the reaction Ta(CH3CH(CH2)CH3)Br4* → Ta(CH3C(CH2)CH3)Br4* + H* on Al-terminated Al3Ta(110) | harmonic transition-state theory on r2SCAN+rVV10//rev-vdW-DF2 (remark: the same calculation in rev-vdW-DF2 missed its lab check on barriers; the barrier may be too low, as DFT didn't follow the whole path) | decadic logarithm of the forward rate coefficient in s⁻¹ at 200 °C -2.9 | decadic logarithm of the forward rate coefficient in s⁻¹ at 300 °C 0.1 | decadic logarithm of the forward rate coefficient in s⁻¹ at 400 °C 2.2 | log10 of the reverse reaction rate per site in s⁻¹ at unit coverages and 300 °C 4.2
polar Pca2₁ orthorhombic HfO$_{2}$, biaxial strain +2% in the (011) film plane, domain-wall-free polarization switching through the t-phase | r2SCAN+rVV10 (remark: not checked against measurements; the tetragonal structure is distorted) | ferroelectric switching barrier 78.0 meV per formula unit | ferroelectric polarization P$_{s}$ along c, half of the total reversal 2P_s 48.2 μC/cm2 | P$_{s}$ along the film normal 33.4 μC/cm2
Mo(110) with adsorbed CCCHCHCCC | rev-vdW-DF2 | shortest C–Mo bond length between adsorbate and surface 2.03 Å | max. C-C bond length (adsorbate) 1.43 Å | longest C-H bond length in the adsorbate 1.10 Å
densified amorphous SiO2, one H2 molecule, at one cell's lowest site, centred 3 Å from the nearest atom of the undisturbed glass, closest contact H to O 2.84 Å | r2SCAN on r2SCAN+rVV10 geometries (remark: not checked against measurements; the glass is a bond-switching model) | E(host + dissolved gas) − E(host) − E(free gas) -0.04 eV
BN [F-43m], Ni on B's site, neutral, 3 unpaired electrons, 1e20 defects/cm³ | PBEsol (partly with r2SCAN force constants) + T-matrix and Boltzmann transport (remark: the same calculation in r2SCAN missed its lab check; leaves out scattering by the defect's spin or reorientation; from a small supercell, whose images affect the defect strongly) | avg. phonon-defect relaxation rate 1/τ$_{def}$ (f = 3 THz) 0.61 ns⁻¹ | avg. phonon-defect relaxation rate 1/τ$_{def}$ (f = 4 THz) 2.9 ns⁻¹ | avg. phonon-defect relaxation rate 1/τ$_{def}$ (f = 6 THz) 110 ns⁻¹ | avg. phonon-defect relaxation rate 1/τ$_{def}$ (f = 8 THz) 280 ns⁻¹ | avg. phonon-defect relaxation rate 1/τ$_{def}$ (f = 12 THz) 65 ns⁻¹ | avg. phonon-defect relaxation rate 1/τ$_{def}$ (f = 16 THz) 96 ns⁻¹
amorphous InGaZnO4, O atom (bonded to 4 Zn at 1.96 to 2.00 Å), defect-free, quenched sample 8 | LAK on r2SCAN geometries (remark: such values missed their lab check; a learned potential made the glass) | electric quadrupole coupling constant C_Q of the O-17 nucleus 1.40 MHz
a rearranged form of amorphous Al2O3 with OH, after adsorbing 7.2 HF per nm², 1.11 nm² cell | rev-vdW-DF2//r2SCAN+rVV10 (remark: a rebuilt layer, which a real surface needn't reach; one patch of a glass that a learned potential made) | vacuum potential energy step change from the unmodified surface, relative to the deep-slab potential 1.54 eV
Ru(0001)-(2×2)-O (0.25 ML, hcp sites), reaction RuCp2 → C10H9Ru* + H* (by C-H scission, on the surface's metal atoms; RuCp2 = bis(cyclopentadienyl)ruthenium), lateral cell area: 1.01 nm² | r2SCAN+rVV10 (remark: not checked against measurements) | energy of the adsorbed products relative to the separated reactants, with surface annealing -1.12 eV
the gas-phase dissociation RuCp(CO)2 → RuCp(CO) + CO | r2SCAN-D4//ωB97X-D3(BJ) (remark: not checked against measurements) | bond dissociation energy (BDE) at 0 K 2.60 eV
gaseous SiH3OO, name: silylperoxyl radical | binary-encounter-Bethe (BEB) theory on Hartree-Fock orbitals with an ωB97M-V threshold (remark: not checked against measurements) | total ionization cross section at an incident electron energy of 12 eV 0.0486 Å² | total ionization cross section at an incident electron energy of 15 eV 0.393 Å² | total ionization cross section at an incident electron energy of 20 eV 1.59 Å² | total ionization cross section at an incident electron energy of 30 eV 3.73 Å² | total ionization cross section at an incident electron energy of 50 eV 5.67 Å² | total ionization cross section at an incident electron energy of 70 eV 6.24 Å²
bare Co(0001), ordered monolayer of the phosphonic acid C2H7O3P (R-PO(OH)2 → RPO3H* + ½ H2, R = ethyl) | BEEF-vdW on rev-vdW-DF2 geometries (remark: this kind of calculation missed its lab check) | optimal packing density among 3.17, 3.81 and 4.76 (lowest energy per molecule) 3.17 molecules/nm²
initially bare Si(100), with buckled dimers (p(2×2)), after adding 10.2 Cl per nm², one impact of a neutral 25 eV Ar atom, incident along the normal, on a line that passes 1.95 Å from Cl 1.1 Å below the top and 1.75 Å from Si 4.3 Å below the top, slab at 0 K, depths below the host's highest atom, negative above it | r2SCAN molecular dynamics (remark: one trajectory, not a mean) | projectile depth in the 1.2 fs snapshot -2.05 Å | projectile depth in the 7.1 fs snapshot -1.40 Å | projectile depth in the 13 fs snapshot -0.75 Å | projectile depth in the 19.1 fs snapshot -0.11 Å | projectile depth in the 25.5 fs snapshot 0.54 Å | projectile depth in the 32.4 fs snapshot 1.17 Å
bare rutile TiO2(110), reaction HfCl4 → HfCl3* + Cl* (dissociative adsorption), 1.15 nm² slab cell | r2SCAN+rVV10 (remark: this method missed its lab check on barriers; sensitive to the slab's thickness) | transition-state energy relative to the adsorbed state 0.38 eV | saddle-point energy relative to the separated reactants -1.84 eV | activation energy of the reverse reaction 0.01 eV | overall kinetic barrier (largest cumulative energy climb between any state and a later one) 0.38 eV
beta-Si3N4 [P63/m], P on Si's site next to Ti on Si's site, charge +1, C1 symmetry | RPBE at r2SCAN's lattice | average P–N bond length over 4 bonds to the defect P 1.653 Å
gaseous SiMe2(iPr), name: isopropyldimethylsilicon | CCSD(T)//ωB97X-D3(BJ) (remark: not checked against measurements) | first vertical ionization energy 7.14 eV | adiabatic ionization energy 6.15 eV | vertical electron affinity 0.37 eV | VDE (anion) 1.54 eV
bare Cu(111), O atom (bonded to H and C) of intact adsorbed HCOOH, coverage 1.14 per nm² | r2SCAN ΔSCF on r2SCAN+rVV10 geometries (remark: not checked against measurements) | O 1s core-electron binding energy shift (ΔCEBE) from the O with bonded neighbours H and C in HCOOH vapour, once the pre-adsorption work function is added to the surface value -2.29 eV | initial-state part of the O 1s shift (relative to O bonded to H and C in gaseous HCOOH, after adding the adsorbate-free surface's work function) 0.97 eV | final-state (screening) part of the O 1s shift (relative to O bonded to H and C in gaseous HCOOH, after adding the adsorbate-free surface's work function) -3.26 eV